A neutral Ga vacancy (next to 4 P) in Ga3P2As (space group I-4m2, #119) (periodic cell with 30 atoms) was studied in PBEsol (remark: doubtful), where its net spin magnetic moment per cell equals 1.066 μ_B.
Within vdW-DF-cx, a neutral Ge interstitial in hexagonal-diamond Ge (space group P63/mmc) (48-atom cell) (remark: doubtful) is found to have a net spin magnetic moment per cell of 0.000 μ_B.
Within PBE, a neutral As vacancy in Mg6As2BiSb (space group Fmm2, #42) (periodic cell with 30 atoms) (remark: doubtful: the moment doesn't fit the electron count, so bands are partly filled on this k-mesh) is found to have a net spin magnetic moment per cell of 0.778 μ_B and a maximum local spin moment of 0.030 μ_B.
A neutral Zn vacancy in ordered Mg0.5Zn0.5O (space group C2/m, #12) (periodic cell with 48 atoms) was studied in PBEsol (remark: doubtful: the moment doesn't fit the electron count, so bands are partly filled on this k-mesh), where its net spin magnetic moment per cell equals 0.864 μ_B and its maximum local spin moment equals 0.080 μ_B.
A neutral La vacancy in LaAlH6 (space group R-3m) (64-atom cell) was studied in WC (remark: doubtful: the moment doesn't fit the electron count, so bands are partly filled on this k-mesh), where its net spin magnetic moment per cell equals 1.497 μ_B and its maximum local spin moment equals 0.056 μ_B.
Cd-site Au in PbCdI4 (space group P3m1, #156) (sublattice concentration 1/4) was studied in PBE+rVV10L, where its net spin magnetic moment per cell equals 1 μ_B and its maximum local spin moment equals 0.268 μ_B.
Within r²SCAN+D3(BJ)-ATM, a neutral Au vacancy (site 2 of 2) in Au2SnS3 (space group Cc) (36-atom cell) is found to have a net spin magnetic moment per cell of 1 μ_B and a maximum local spin moment of 0.226 μ_B.
Neutral Na on the Cu site in Na2Cu2TeO6 (space group C2/m, #12) (periodic cell with 33 atoms) was studied in r2SCAN, where its net spin magnetic moment per cell equals 0.000 μ_B and its maximum local spin moment equals 0.648 μ_B.
Within r2SCAN, Ti-site Nb in Ba2TiRuO6 (space group P4/mmm, #123) (sublattice concentration 1/4) (remark: doubtful) is found to have a net spin magnetic moment per cell of 7.123 μ_B.
Within PBE, Li-site Zn (site 2 of 2) in Li4GeSiS6 (space group Cm, #8) (sublattice concentration 1/12) is found to have a net spin magnetic moment per cell of 1 μ_B and a maximum local spin moment of 0.159 μ_B.
A neutral H interstitial defect in AlVC2 (space group P63mc, #186) (periodic cell with 32 atoms) was studied in LDA (remark: doubtful), where its net spin magnetic moment per cell equals 0.256 μ_B and its maximum local spin moment equals 0.087 μ_B.
Within vdW-DF, a neutral K vacancy in KMgAs (space group P4/nmm, #129) (periodic cell with 24 atoms) (remark: doubtful) is found to have a net spin magnetic moment per cell of 0.466 μ_B and a maximum local spin moment of 0.062 μ_B.
Within PBE+D3(BJ), Fe substituting for Mo in WMoS4 (space group P-3m1) (1 in 8) is found to have a net spin magnetic moment per cell of 2 μ_B and a maximum local spin moment of 1.758 μ_B.
Cd-site Ag (site 1 of 2) in MgCdZnO3 (space group Cm, #8) (25% Ag-doped) was studied in mBJ, where its net spin magnetic moment per cell equals 1 μ_B and its maximum local spin moment equals 0.372 μ_B.
Within revPBE, Ge-site vanadium in SrTiGeO5 (space group P21/c, #14) (sublattice concentration 1/4) is found to have a net spin magnetic moment per cell of 1 μ_B and a maximum local spin moment of 0.581 μ_B.
A neutral N vacancy (site 1 of 2) in beta-Ge3N4 (space group P63/m) (28-atom cell) was studied in PBE0 (remark: doubtful), where its net spin magnetic moment per cell equals 0.250 μ_B and its maximum local spin moment equals 0.036 μ_B.